DFT results

Calculations on the first intermediate in the aqueous cleavage of the Ge-Ge bond of Ge(GeH3)(OH)2-GeH3 (a cluster model of germanium) by F⁻ (no further explicit waters, etchant at 1 mol/L, associative path; at this point: adduct) with B3LYP-D4/C-PCM yield a Ge–Ge(leaving group) distance of 2.444 Å, a Ge–F bond distance (new bond) of 2.090 Å and an angle of the new bond relative to the bond to the leaving group of 85 °.